Simulation summary

DFT-LDA predicts that a (110) slab of Ta2Se3 (space group P21/m) (11.9 Å thick film) (remark: doubtful: it includes the strain energy of another functional's geometry) has a surface energy of 1.52 J/m2.
HSE06 hybrid DFT predicts that a thin film exposing the (110) face of Zn2Mg3Sr4 (ca. 8 Å thick, in the ordered crystal's own setting, outermost Zn sites occupied by Cd) has a computed electronic band gap of 0.00 eV.
HSE06 hybrid DFT gives MnK2GeF6 (space group R-3) a magnetic moment of 0.50 Bohr magnetons per atom.
DFT (PBEsol) predicts that Ti3Hf2CN4 (space group I4mm) (remark: without LO-TO splitting) has an ω_max(Γ) of 676 1/cm.
PET-OMat-S (machine-learned potential) predicts that Ga2In3As4Sb (space group Cm) has a Debye temperature from elastic constants of 248.7 K.
HSE06 hybrid DFT gives a neutral O interstitial in CaFeTeO6 (space group P312) (27-atom cell) a computed gap between the highest occupied and lowest unoccupied levels of 1.208 eV, a total spin magnetic moment of the cell of 8 μB and a largest atomic spin magnetic moment of 1.881 μB.
DFT (PBEsol) gives HfMgAs2 (space group R-3m) (remark: without LO-TO splitting) an ω_max(Γ) of 228 1/cm.
rev-vdW-DF2 gives SiGe3S8 (space group I-42m) a cell volume per atom of 21.9 Å3/atom.